Computed values

Q: What does HISS give for a neutral S-on-Pt antisite in a sheet of Hf2Pt2S3Se5 (36-atom cell) (remark: doubtful)?
A: The electron affinity is 4.68 eV.

Q: What does r²SCAN give for ScTlGeBr6 (P312)?
A: The lattice constant a is 7.086 Å and the lattice constant c is 7.158 Å.